DFT results

## amorphous In-Ga-O with In:Ga = 1:1, In atom (bonded to 5 O; 3.30 Å from the defect) at interstitial H (charge -1; as H on metal; nearest metals Ga at 1.6 Å, In at 1.8 Å, Ga at 3.3 Å, In at 3.3 Å and In at 3.5 Å)
HSE06 on r2SCAN geometries results
remark: such values missed their lab check, which had only other elements; a learned potential made the glass; usually not the lowest form at this charge; includes a lasting rearrangement of the glass
quadrupole coupling C_Q of ¹¹⁵In: 366 MHz

## bare Mo(110) versus amorphous SiO2 with 4.1 OH per nm², initial uptake of HfCl4 after the inhibitor acetic acid (100 Pa; a layer with a one-molecule gap in each cell wherever it stays), precursor at 10 Pa
transition-state theory on rev-vdW-DF2//r2SCAN+rVV10 (no better than guessing on published processes) results
remark: this method missed its lab check on sticking probabilities; first steps on ideal surfaces, not a film's selectivity; one patch of a glass that a learned potential made; the slab has a lower form; this approach missed its lab check on selectivity; uptake on SiO2 may be too low
log10 of the uptake rate on Mo(110) over that on SiO2 (150 °C): 1.4

## the gas-phase ion-pair formation e⁻ + Se(iPr)2 → Se(iPr)⁻ + iPr⁺ + e⁻
B2GP-PLYP-D3(BJ)//ωB97X-D3(BJ) results
remark: not checked against measurements
thermochemical threshold energy at 0 K: 8.02 eV

## interstitial O at the metastable form of the coincidence interface of RuAl(110) with O-terminated α-quartz SiO2(0001), one solute atom per 1.26 nm², matched at 10:6 surface cells, rotated by 0°, SiO2 strained by 1.1% and -1%
RPBE results
remark: not checked against measurements; an idealized interface, with no sites tried inside the SiO2; the partner has distorted; the clean interface may be only metastable; the host has moments that may be an artifact; the interface was relaxed in a higher electronic state
segregation energy from an interstitial site in bulk RuAl (negative if bound) (most stable site): -2.79 eV

## amorphous InGaZnO4, Zn atom (bonded to 5 O; 3.25 Å from the defect) at interstitial H (charge -1; as H on metal; nearest metals Ga at 1.6 Å, In at 2.1 Å, In at 2.7 Å, Zn at 3.3 Å and In at 3.4 Å)
r2SCAN results
remark: such values missed their lab check; a learned potential made the glass; usually not the lowest form at this charge
quadrupole coupling C_Q of ⁶⁷Zn: 13.0 MHz
field-gradient asymmetry η: 0.88

## cyclo[C(CH2CH3)(SiI2)CHCHCHCH] adsorbed on Si-terminated CoSi2(111)
rev-vdW-DF2 results
remark: this method missed its lab check; some starts fell apart, so it may be short-lived
formation energy (against CH4(g), SiH4(g), HI(g) and H2(g)): 4.10 eV

## Gd-doped monoclinic ZrO2 (P21/c) with Gd on 6.25% of cation sites and charge-compensating vacancies on 1.56% of O sites, epitaxially strained to the (001) plane of the polar phase at +3% biaxial strain, in its own lowest-energy orientation, single Zr30Gd2O63 SQS
PBEsol results
remark: not checked against measurements
mean static permittivity (at fixed strain): 20.7
static permittivity normal to the film (at fixed strain, with its long axis in the film's plane and its twofold axis in the film's plane): 22.6
mean optical permittivity: 5.19
lowest principal static permittivity (at fixed strain): 18.0
middle principal static permittivity (at fixed strain): 21.6
highest principal static permittivity (at fixed strain): 22.7

## zinc-blende GaAs, substitutional Te impurity at the As site, +1 charge state, 1 × 10²⁰ defects per cm³, excluding phonon scattering by free carriers
HSE06 (partly with r2SCAN force constants) + T-matrix and Boltzmann transport results
remark: the same calculation in r2SCAN missed its lab check on dopants that give free carriers; the defect's scattering is probably a little low
lattice thermal conductivity at 300 K (free paths limited by boundaries to 20 nm): 6.38 W/(m K)
lattice thermal conductivity at 300 K (free paths limited by boundaries to 100 nm): 13.5 W/(m K)
lattice thermal conductivity at 300 K (free paths limited by boundaries to 1000 nm): 24.3 W/(m K)

## Cu(cyclo[CCHCHCHCH]) adsorbed on Al-terminated θ-CuAl2(001)
optB88-vdW//rev-vdW-DF2 results
remark: the same calculation in rev-vdW-DF2 missed its lab check
formation energy (against Cu(s), CH4(g) and H2(g)): 5.47 eV

## amorphous In-Ga-Zn oxide (In:Ga:Zn = 5:1:3), O atom (bonded to 2 In, 1 Ga and 1 Zn; 3.06 Å from the defect) at an O vacancy (charge +2; the missing O was bonded to 3 In and 1 Ga; nearest metals In at 2.3 Å, In at 2.3 Å, Ga at 2.5 Å, In at 2.6 Å and In at 3.4 Å)
LAK on r2SCAN geometries results
remark: such values missed their lab check; a learned potential made the glass
quadrupole coupling C_Q of ¹⁷O: 2.11 MHz

## Al_Si in NiSi2(111) (Si termination, depth 3.0 Å)
rev-vdW-DF2 results
remark: this method missed its lab check on pure metals
substitution energy (Al taken from solid Al, Si returned to solid Si): -0.82 eV
segregation energy (from the like site 4.6 Å deep, negative if this site is favored): -0.03 eV

## amorphous In-Ga-O with In:Ga = 1:2, Ga atom (bonded to 4 O; to 5 O without the defect; 3.53 Å from the defect) at an O vacancy (charge 0; the missing O was bonded to 1 In and 2 Ga; nearest metals Ga at 1.6 Å, Ga at 1.8 Å, In at 2.2 Å, Ga at 3.2 Å and Ga at 3.5 Å)
r2SCAN results
remark: not checked against measurements; a learned potential made the glass; with the core hole its sign may differ
initial-state Ga 1s binding-energy shift (relative to its element's mean in the defect-free film): 0.09 eV
initial-state Ga 1s binding-energy shift (relative to the same atom without the defect): 0.27 eV

## RhSi in Pnma, Rh randomly substituted for Si, Si-site fraction 6%, overall site fraction 3.0/100, no phonons, direction-averaged
PBEsol + Kubo-Greenwood results
remark: not checked against measurements; the host has few or slow carriers, so it may be off severalfold; a cell changed shape, which a film might not allow
residual resistivity: 223 μΩ cm
residual resistivity per defect concentration: 74 μΩ cm per % of sites

## one Zn atom on a free-standing pristine NbS2 monolayer with the trigonal prismatic 1H structure
r2SCAN+rVV10 on rev-vdW-DF2 geometries results
remark: not checked against measurements; noisy, as this method makes the sheet falsely magnetic
barrier to pass through the sheet from where it lands: 3.30 eV

## the gas-phase dissociative ionization e⁻ + MoCp2F → MoCp2⁺ + F + 2 e⁻
r2SCAN-D4//ωB97X-D3(BJ) results
remark: not checked against measurements
thermochemical threshold energy at 0 K: 10.46 eV

## bromellite (BeO), substitutional B impurity at the Be site, charge +1, atom: Be with 4 O at 1.63 to 1.72 Å, 2.7 Å from the defect
PBEsol ΔSCF on r2SCAN geometries results
remark: such values missed their lab check, which had only other elements
core-level Be 1s binding-energy shift (relative to the perfect crystal): 0.80 eV